Simulation summary

the gas-phase ligand exchange MoOF4 + BCl3 → MoOClF3 + BCl2F | PBE0-D3(BJ)//ωB97X-D3(BJ) (remark: not checked against measurements) | ΔH_rxn at 298 K -41.9 kJ/mol
bare GaAs(110) surface, surface As atom (bonded to 3 Ga and As; 0.2 Å below the adsorbate-free surface's top heavy atom) beside reacted SF6 (split into F3S (with no bond to the surface) and 3 × F (on Ga)), coverage 0.74 per nm² | HSE06 ΔSCF on r2SCAN+rVV10 geometries (remark: its lab check passed, but had no case like this; other products may be lower) | As 3d5/2 binding energy shift relative to the substrate peak 0.28 eV
the aqueous oxidation of the Si-Si bond of SiH(OSiH3)2-SiH3 (a cluster model of silicon's native oxide) by H2SO5, 3 further explicit waters, etchant at 1 mol/L, its parts already together, one-step oxidation | r2SCAN-D4/SMD//B3LYP-D4 (remark: this method missed its lab check) | Gibbs free energy of the reactant complex relative to the separated reactants at 25 °C 26.2 kJ/mol | ΔGTS relative to separated reactants, 2 Si-O bond formations, Si-Si scission, O-O scission and transfer of 2 H, 25 °C 82.4 kJ/mol | ΔG(separated reactants → product complex) at 25 °C -508.4 kJ/mol
3C-SiC (F-43m), B on Si's site next to a vacancy of Si, in its lowest form at each charge | DD-r2SCAN (remark: the spin is unsure; not checked against measurements) | lowest of the three principal elastic dipole components, charge -1, Fermi level pinned to the VBM (positive = lattice dilation) -5.5 eV | intermediate principal value of the force dipole tensor (elastic dipole, positive for dilation of the crystal) in the -1 charge state, EF at the valence band top -3.0 eV | maximum eigenvalue of the elastic dipole tensor Pij for q = -1 and EF = E_VBM (positive = expansive) -2.8 eV
tetragonal GeO₂, As_Ge–Vac_O pair, charge -1 | DFT-r2SCAN (remark: such values missed their lab check) | ΔEB(O 1s) w.r.t. perfect bulk (initial-state approx., 1 atom, 3.5 Å from defect center) -0.77 eV
Sc dopant on the Zr site at the 180° (010) domain wall in orthorhombic Pca2_1 ZrO₂, with the tetragonal pattern reversed and the polar layers in register, which is locally Pbca, charge -1, defect at (0, 0, 0) of the non-polar parent's cell, one defect per 54 Å² of wall, wall moving with oxygen crossing the cation plane | PBEsol on r2SCAN+rVV10 geometries (remark: not checked against measurements) | DW migration barrier, defect-free, same wall area 0.650 eV
GB diffusion of Al in the Σ5 (310)[001] symmetric tilt GB of fcc Ir | RPBE (remark: the same calculation in r2SCAN missed its lab check) | substitutional aluminum energy relative to the most stable aluminum state there 0.00 eV | energy of substitutional Al paired with an Ir-site vacancy, relative to the lowest-energy Al state there 1.26 eV | energy difference between the Al interstitial or interstitialcy and the most stable state of Al there 0.66 eV
hydroxylated α-Al₂O₃(0001) surface with 15.3 bridging OH groups per nm², surface O atom (bonded to H and 2 Al, and to Zr of the adsorbate; level with the adsorbate-free surface's top heavy atom) beside the adsorbed product of the step O-H* + O-Zr(C5H5)(NMe2)2* → (O)2Zr(C5H5)(NMe2)* + HNMe2 (earlier: ZrCp(NMe2)3 binds at O-H and loses NMe2 as HNMe2), coverage 0.73 per nm² | r2SCAN on r2SCAN+rVV10 geometries (remark: the product may have lower forms) | ground-state q_Bader(O) -1.47 e | Bader charge of O with the core hole (hole charge included) -0.94 e
NbN (P-6m2), point defect Ga_Nb, rich limits set by the pure elements or spontaneous vacancies, ignoring other compounds | optB86b-vdW on r2SCAN geometries (remark: not checked against measurements) | heat of solution of bulk gallium at the Nb-rich limit 4.08 eV | heat of solution of bulk gallium at the N-rich limit 1.41 eV
Cl/Ge(001)-(2×1), Cl-covered everywhere but the reaction site, reaction I* + H* → HI(g) (recombinative desorption) at the two atoms of one dimer (Ge-I and Sn-H), 2.56 nm² cell | r2SCAN+rVV10 | d(I–H) at the TS (bond formed) 1.76 Å | d(Sn–H) at the TS (bond cleaved) 2.30 Å | d(Ge–I) at the TS (bond cleaved) 2.76 Å | lower bound on the TS imaginary frequency 96 cm^-1
bare, unpassivated (-111) surface of the monoclinic polymorph of ZrO₂, surface Zr atom (bonded to 5 O, and to I of the adsorbate; 0.8 Å below the adsorbate-free surface's top heavy atom) beside reacted TiI4 (split into I3Ti (on O and Zr) and I (on Zr)), coverage 0.75 per nm² | r2SCAN ΔSCF on r2SCAN+rVV10 geometries (remark: its lab check passed, but had no case like this; other products may be lower; less sure for a transition metal in a compound) | Zr 3d5/2 binding energy shift relative to the substrate peak -0.15 eV | Zr 3d5/2 initial-state shift vs. the substrate line -0.22 eV | final-state contribution to the Zr 3d5/2 core-level shift relative to the substrate peak 0.07 eV
reaction Mo(acac)* + O* → Mo* + CH₃C(O)₂CHC(CH₃)O* on Mo(111), acac: acetylacetonate | RPBE//rev-vdW-DF2 (remark: the saddle is only one stage's, and another may be higher; DFT didn't follow the whole path) | E_act vs. separately adsorbed reactants 1.48 eV
substitutional Al on the Mo sublattice at the (211) twin boundary in C11b MoSi₂, one solute atom per 0.85 nm² | RPBE (remark: not checked against measurements) | segregation energy at the most stable site, relative to a substitutional site in bulk MoSi₂ (negative = favorable segregation) -1.28 eV
Si(110), with one H on each top Si atom, etch step (*Si)(*SiH)SiF2 + F2(g) → (*Si)SiF3 + *SiHF (F2 breaking the Si-Si chain bond; once the site has reacted with 1 HF), 1.25 nm² cell | HSE06-D3(BJ)//r2SCAN+rVV10 (remark: its k-points omit Γ, so the gap may be too wide) | computed E_gap (thin slab, incl. surface states, before reaction) 2.49 eV | highest occupied level of the slab relative to the vacuum level before reaction -5.75 eV | vacuum-referenced lowest unoccupied eigenvalue of the slab prior to the step -3.26 eV
hydroxylated monoclinic HfO2(-111), with 2.3 terminal OH and 2.3 bridging OH per nm², Br atom (bonded to Br; accepting an H bond from O) of intact adsorbed Br2, coverage 0.76 per nm² | r2SCAN+rVV10 | bond length d(Br-Br) 2.39 Å | H···acceptor distance of the hydrogen bond accepted from O 2.48 Å | perpendicular height above the outermost heavy atom of the adsorbate-free substrate 2.3 Å
pyridine adsorbed on bare tetragonal SrTiO3(001), TiO2-ended, coverage 0.83 per nm², intact | r2SCAN+rVV10 (remark: the real surface's reconstruction is left out) | shortest interfacial N-Ti bond, adsorbate N to substrate Ti 2.20 Å
amorphous In-Ga-Zn oxide (In:Ga:Zn = 3:2:1), Ga atom (bonded to 4 O; 3.23 Å from the defect) at an O vacancy holding one H (charge +1; as H on metal; the missing O was bonded to 1 In, 1 Ga and 1 Zn; nearest metals Ga at 1.7 Å, In at 2.0 Å, Zn at 3.2 Å, Ga at 3.2 Å and In at 3.7 Å) | HSE06 on r2SCAN geometries (remark: such values missed their lab check; a learned potential made the glass; includes a lasting rearrangement of the glass) | ⁷¹Ga quadrupole coupling constant (C_Q) 17.3 MHz
GaSb (F-43m) with Hg on 3.12% of the Ga sites (5.5×10²⁰ cm⁻³), periodic array of neutral dopants, at the undoped r2SCAN+rVV10 lattice, no spin-orbit coupling | TASK on r2SCAN geometries (remark: not checked against measurements) | doping-induced valence band edge shift (aligned at the host cores) 0.133 eV | Bloch spectral weight of the VB edge 93 % | Hg character of the VBM 2.7 % | doping-induced conduction band edge shift (aligned at the host cores) 0.056 eV | Bloch spectral weight of the CB edge 98 % | atom-projected weight of Hg at the conduction band edge EC 0.4 %
substitutional carbon (C_O) with additional hydrogen near the a-HfO₂/a-InGaZnO₄ heterointerface, 6.1 Å into the amorphous InGaZnO4 from interface 1 | TASK (remark: one site in one model; one charge is only metastable; the glass itself may hold the carrier; the passivant doesn't stay bonded at the defect; includes a wider rearrangement of the stack; an unsure charge correction; its depth differs with its charge; the same calculation in HSE06 missed its lab check) | +7/+5 trap level above the valence band edge of amorphous InGaZnO₄ 2.61 eV | +5/+4 trap level above the valence band edge of amorphous InGaZnO₄ 3.42 eV
Si₂CN₄ (Aea2), point defect Pb_Si | DFT-r2SCAN | unpaired electron count at charge 0 0.0 | unpaired electron count at charge -1 1 | unpaired electron count at charge -2 0.0 | local magnetic moment on the Pb atom in charge state -1, within its PAW sphere 0.17 μ_B
α-cristobalite SiO2(101) with 4.9 Si-H per nm², surface Si atom (bonded to 3 O, and to O of the adsorbate; 0.5 Å below the adsorbate-free surface's top heavy atom) beside reacted acetylacetone (enol) (turned into C5H9O2 (with H from the slab, on Si)), coverage 0.61 per nm² | HSE06 ΔSCF on r2SCAN+rVV10 geometries (remark: its lab check passed, but had no case like this; other products may be lower) | BE(Si 2p3/2) relative to E_vac of the surface prior to adsorption (single-line experimental calibration) 108.17 eV | Si 2p3/2 binding energy shift relative to the substrate peak -0.18 eV
wurtzite GaN, point defect Na_Ga, charge -1, Cs but nearly C3v symmetry, local vibrational mode: the 2nd highest of 8, mostly of atoms other than the defect's Na | DFT-r2SCAN (remark: may lie within the host's longitudinal optical band) | fractional contribution to the kinetic energy of the mode from one nitrogen atom located 2.20 Å from the defect sodium 0.33 | kinetic energy distribution (KED) fraction for the more strongly contributing of 2 N atoms located 2.19 Å from the defect Na 0.27 | kinetic energy distribution (KED) fraction for the more weakly contributing of 2 N atoms located 2.19 Å from the defect Na 0.12
O vacancy capturing one H in amorphous In-Si-O (In:Si = 14:1) | DFT-HSE06 (remark: a learned potential made the glass; not checked against measurements; leaves out levels buried in the valence band; some of its traps are shallow in r2SCAN, and may ionise in a larger cell) | site-to-site standard deviation of the filled Kohn-Sham defect level, q = -1 0.33 eV
reaction AlH3(N(CH3)3)* → AlH2(N(CH3)3)* + H* on Al-terminated θ-CuAl2(001) precovered with 1.1 iPr-amd per nm², 1.83 nm² cell, iPr-amd: N,N'-diisopropylacetamidinate | RPBE//rev-vdW-DF2 (remark: the saddle is mainly another motion than the bond's breaking; the clean surface's cell may differ in width) | coverage-induced shift of the transition-state energy from its clean-surface value, both relative to the gas phase 0.59 eV